| formula | symmetry | system | method | remark | ⁶¹Ni anisotropic hyperfine coupling (A_∥ − A_iso)/2 [MHz] |
|---|---|---|---|---|---|
| cubic Y2O3 | Ia-3, cubic | Ni_Y defect, charge 0, spin 1/2, on the Y site with 6 O at a mean 2.28 Å, about Ci symmetry, nucleus: Ni with 4 O at 2.00 Å, part of the defect and with the most spin | r²SCAN on HSE06 geometries | transition-metal guests' couplings missed their lab check; the orbital term is left out, and may be large | -57.3 |
| periclase (MgO) | - | Ni_Mg defect, charge -1, spin 1/2, about D2h symmetry, nucleus: Ni with 6 O at 2.15 to 2.26 Å, part of the defect and with the most spin | r²SCAN on HSE06 geometries | transition-metal guests' couplings missed their lab check; the orbital term is left out, and may be large | -93.5 |